Simulation summary

LDA run on Ti3Co2Pd2As4 [Pm], Pt substituting for Pd (10-fold site), 1 in 6 finished: electronic DOS in a window of about ±0.4 eV centered on the Fermi energy = 0.687 states/eV per atom
MS-B86bl run on Al3Hf2W [No. 166], Si_Al, 1 in 12 (remark: doubtful: it includes the strain energy of another functional's geometry) finished: substitutional energy = -0.18 eV
PBEsol run on MgNiSc [No. 189], (10-10) facet, 6.1 Å film finished: workfunction = 3.38 eV
r²SCAN run on Ba3ScZr2O9 [P-3m1], Ca substituting for Ba (site 2 of 2), 1 in 6 (remark: doubtful: the result may have an error that comes from the set-up or the analysis) finished: doped-site bond distance d_avg, averaged over the 12 nearest neighbours = 2.917 Å